Calculated properties

Within r²SCAN, BaLaMg2 [P4/mmm] (remark: metallic, and in good metals electrons carry most of the heat) is found to have a B/G ratio of 1.66, a longitudinal sound velocity v_L of 3.32 km s⁻¹, a transverse acoustic velocity of 1.92 km s⁻¹, a mean sound velocity v_m of 2.13 km s⁻¹, a T_D of 191 K and an amorphous limit of the lattice thermal conductivity of 0.36 W m⁻¹ K⁻¹. Y2Ni4GeP3 [P4mm] was studied in r²SCAN (remark: metallic, and in good metals electrons carry most of the heat), where its B/G ratio equals 1.77, its longitudinal sound velocity v_L equals 6.24 km s⁻¹, its transverse acoustic velocity equals 3.54 km s⁻¹, its mean sound velocity v_m equals 3.94 km s⁻¹, its T_D equals 482 K and its amorphous limit of the lattice thermal conductivity equals 1.3 W m⁻¹ K⁻¹. Within r²SCAN, PuOBr (plutonium(III) oxybromide) [P4/nmm] is found to have a B/G ratio of 1.29, a longitudinal sound velocity v_L of 2.62 km s⁻¹, a transverse acoustic velocity of 1.62 km s⁻¹, a mean sound velocity v_m of 1.79 km s⁻¹, a T_D of 190 K and an amorphous limit of the lattice thermal conductivity of 0.42 W m⁻¹ K⁻¹. Within r²SCAN, FePd2Pt5 [I4/mmm] (remark: metallic, and in good metals electrons carry most of the heat) is found to have a B/G ratio of 3.00, a longitudinal sound velocity v_L of 4.39 km s⁻¹, a transverse acoustic velocity of 2.11 km s⁻¹, a mean sound velocity v_m of 2.37 km s⁻¹, a T_D of 287 K and an amorphous limit of the lattice thermal conductivity of 0.79 W m⁻¹ K⁻¹. Within r²SCAN, LaP2 (lanthanum diphosphide) [Cc] is found to have a B/G ratio of 1.66, a longitudinal sound velocity v_L of 5.17 km s⁻¹, a transverse acoustic velocity of 2.99 km s⁻¹, a mean sound velocity v_m of 3.31 km s⁻¹, a T_D of 346 K and an amorphous limit of the lattice thermal conductivity of 0.76 W m⁻¹ K⁻¹. Within r2SCAN+U, La2CoTi3O10 [I-4m2] is found to have a B/G ratio of 2.06, a longitudinal sound velocity v_L of 6.87 km s⁻¹, a transverse acoustic velocity of 3.73 km s⁻¹, a mean sound velocity v_m of 4.16 km s⁻¹, a T_D of 535 K and an amorphous limit of the lattice thermal conductivity of 1.5 W m⁻¹ K⁻¹. Lu2Mo2C3 [C2/m] was studied in r²SCAN (remark: metallic, and in good metals electrons carry most of the heat), where its B/G ratio equals 1.83, its longitudinal sound velocity v_L equals 5.54 km s⁻¹, its transverse acoustic velocity equals 3.11 km s⁻¹, its mean sound velocity v_m equals 3.47 km s⁻¹, its T_D equals 428 K and its amorphous limit of the lattice thermal conductivity equals 1.1 W m⁻¹ K⁻¹. Ga2SeS2 [Cc] was studied in r²SCAN, where its B/G ratio equals 1.45, its longitudinal sound velocity v_L equals 4.09 km s⁻¹, its transverse acoustic velocity equals 2.45 km s⁻¹, its mean sound velocity v_m equals 2.71 km s⁻¹, its T_D equals 282 K and its amorphous limit of the lattice thermal conductivity equals 0.61 W m⁻¹ K⁻¹.